{"formula": "hexagonal La2O3", "sg": "P-3m1", "case": "Hf on La's site next to a vacancy of O, charge -3, spin 1, on the O site with 4 La at a mean 2.39 Å, about Cs symmetry, nucleus: La with 6 O at 2.40 to 3.03 Å, 3.69 Å from the atom with the most spin, mean of 2 alike", "xc": "HSE06", "remark": "hardly checked against measurements for such a metal; the ground state is unsure; the orbital term is left out, and may be large; the isotropic part lacks core polarization", "lanthanum-139 principal hyperfine constant closest to zero [MHz]": 84.9, "principal ¹³⁹La hyperfine coupling of second-largest magnitude [MHz]": 96.4, "principal ¹³⁹La hyperfine coupling of largest magnitude [MHz]": 119}
{"formula": "sapphire (Al2O3)", "case": "Y–La complex (Y(Al)–La(Al)), charge +1, spin 1/2, about C1 symmetry, nucleus: La with 10 O at 2.15 to 3.01 Å, part of the defect, 4.1 Å from the atom with the most spin", "xc": "HSE06", "remark": "the isotropic part lacks core polarization", "lanthanum-139 principal hyperfine constant closest to zero [MHz]": -3.18, "principal ¹³⁹La hyperfine coupling of second-largest magnitude [MHz]": -3.78, "principal ¹³⁹La hyperfine coupling of largest magnitude [MHz]": 161}